Computed values

Task: estimate the r2SCAN result for the Σ39 (111) twist grain boundary in diamond-cubic Si.
Answer: shortest Si-Si distance 2.30 Å

Q: What does transition-state theory on optB88-vdW//r2SCAN+rVV10 give for the reaction [C2H3O2]* + Ru(C6H6)(chd) → [C2H3O2]Ru(C6H6)* + chd (Ru(C6H6)(chd) = (benzene)(1,3-cyclohexadiene)ruthenium) at a full inhibitor layer of acetic acid (bound by AcOH → C2H3O2* + ½ H2; 5.6 per nm²), less one molecule per cell, on clean TiN(100) (1.78 nm² cell, gas at 10 Pa) (remark: not checked against measurements; from a constrained structure, not a true saddle; its electronic state is in doubt; the final products' energy is unknown; with estimated vibrations)?
A: The log10 of the net rate per site in s⁻¹, ignoring competing reactions (150 °C) is -35.7, the log10 of the net rate per site in s⁻¹, ignoring competing reactions (250 °C) is -29.0 and the log10 of the net rate per site in s⁻¹, ignoring competing reactions (350 °C) is -24.5.

Task: estimate the ωB97M-V//ωB97X-D3(BJ) result for gaseous RuFCl⁺ (cation of: chlorofluororuthenium).
Answer: ground-state spin multiplicity 4

Q: What does r2SCAN give for a suspended (110)-oriented film, 0.41 nm in thickness, of Ir (#225) (3 atomic layers, 300 K, current along [001]) (remark: not checked against measurements)?
A: The ballistic conductance per width is 7.26 G₀/nm, the ballistic conductance per cross-sectional area is 1.38 ×10¹⁵ S/m², the ratio to the bulk's ballistic conductance per area is 0.681 and the ratio to the bulk's conductivity (at the same constant relaxation time) is 0.369.

Task: estimate the B2GP-PLYP-D3(BJ)//ωB97X-D3(BJ) result for AlH2(CO)⁻ formation by electron attachment to gas-phase AlH3(CO) with loss of a neutral hydrogen atom (remark: not checked against measurements).
Answer: thermochemical threshold energy at 0 K 2.20 eV

Task: estimate the ωB97M-V/SMD//B3LYP-D4 with 12 explicit outer waters result for the formation of [Hf(C2H2O3)(OH)2(H2O)3] and H2O from [Hf(OH)4(H2O)2] and C2H4O3 in aqueous solution (ligand, in any protonation state: glycolate) (remark: not checked against measurements, and ωB97M-V/SMD's mean absolute error on binding constants is 1.8 log units).
Answer: log10 of the equilibrium constant at 25 °C 8.6 and standard Gibbs energy of reaction at 25 °C -48.8 kJ/mol

Q: What does ωB97M(2)//PBE0-D3(BJ) give for the gas-phase reaction Sn(NMe2)2(OiPr)2 → Sn(NMe2)(OiPr)2 + NMe2 (remark: not checked against measurements)?
A: The bond dissociation enthalpy at 298 K is 252.1 kJ/mol.

Task: estimate the r2SCAN + T-matrix and Boltzmann transport result for a phosphorus-on-arsenic substitution in cubic AlAs (neutral, 1e20 defects/cm³) (remark: this method missed its lab check).
Answer: reduction of the lattice thermal conductivity at 300 K 36 % and added thermal resistivity at 300 K 5.7 m K/kW

Q: What does LDA give for zinc and hafnium co-doped AlN, rocksalt phase, at 16.7% and 16.7% of the cation sites, respectively (stress-free, one quasi-random Al32Zn8Hf8N48 cell) (remark: the same calculation in HSE06 missed its lab check)?
A: The calculated band gap (counting any defect levels) is 1.5 eV.

Q: What does HSE06 give for Nb3Sb (#223) (r2SCAN structure)?
A: The product ρλ of resistivity and mean free path (constant mean free path) is 33.2 ×10⁻¹⁶ Ω m².

Q: What does r2SCAN+rVV10 give for a free-standing (101) film of 12 cation layers cut from polar orthorhombic (Pca21) HfO2 (polar axis c, 1×2 cell, with 1 × (O²⁻ added on the positive face and O²⁻ taken off on the negative face) per 73 Å² cell) (remark: not checked against measurements)?
A: The spacing between cation layers 1 and 2 (counted from the polarization's positive face) is 1.443 Å, the spacing between cation layers 2 and 3 (counted from the polarization's positive face) is 1.984 Å, the spacing between cation layers 3 and 4 (counted from the polarization's positive face) is 1.791 Å, the spacing between cation layers 4 and 5 (counted from the polarization's positive face) is 1.809 Å, the spacing between cation layers 5 and 6 (counted from the polarization's positive face) is 1.809 Å and the spacing between cation layers 6 and 7 (counted from the polarization's positive face) is 1.814 Å.

Q: What does PBE0-D3(BJ)//ωB97X-D3(BJ) give for the gas-phase ion-pair formation e⁻ + In(SiH3)3 → In(SiH3)2⁺ + SiH3⁻ + e⁻ (remark: not checked against measurements)?
A: The thermochemical threshold energy at 0 K is 7.27 eV.

Task: estimate the r2SCAN+rVV10//rev-vdW-DF2 result for SiClI* → SiCl* + I* on the Si-terminated tetragonal MoSi2(112) surface (remark: not checked against measurements; the surface itself rearranges).
Answer: reaction energy (each species adsorbed separately) -0.33 eV

Task: estimate the B2GP-PLYP-D3(BJ)//ωB97X-D3(BJ) result for the gas-phase dissociation GaH2(SiMe3) → GaH2 + SiMe3 (remark: not checked against measurements).
Answer: bond dissociation energy at 0 K 2.97 eV

Task: estimate the r2SCAN-D4//ωB97X-D3(BJ) result for the gas-phase dissociative electron attachment e⁻ + Si(NHtBu) → Si + NHtBu⁻ (remark: not checked against measurements).
Answer: thermochemical threshold energy at 0 K 3.44 eV

Task: estimate the HSE06 ΔSCF result for a Hf atom (bonded to 6 O at 1.90 to 2.64 Å; 2.5 Å from the defect's centre; 0.8 Å into the monoclinic HfO2 from the interface) at an O vacancy (charge +1; spin moment 1 μB; 2.6 Å into the monoclinic HfO2 from the interface) in a stack of monoclinic HfO2(001) film on an amorphous SiO2 substrate (remark: atoms' shifts narrowly missed their lab check; one small model of the interface; the mean of any spin-split line; includes a move of the unpaired electrons, which photoemission may not show; the frozen core made Hf's shifts 21% too large in test molecules).
Answer: core-level Hf 4f binding-energy shift (relative to the same atom without the defect) 0.08 eV